Computed values

Calculations on Cs₆Ag₃AuI₂ (No. 5) with DFT (r2SCAN) yield an energy of mixing from Cs3Au2I and Cs3Ag2I in the C2/c structure of 0.522 meV/atom.

Calculations on Cs₃AgAuI (No. 15) with DFT-PBEsol yield an energy of mixing from Cs3Au2I and Cs3Ag2I in the C2/c structure of 0.676 meV/atom.